Within r²SCAN+rVV10, Rb2AgTaSe4 (rubidium silver tantalum selenide) (#70) is found to have a mean Rb Bader volume of 29.2 Å^3, a mean Ag Bader volume of 23.0 Å^3, a mean Ta Bader volume of 15.6 Å^3 and a mean Se Bader volume of 39.1 Å^3.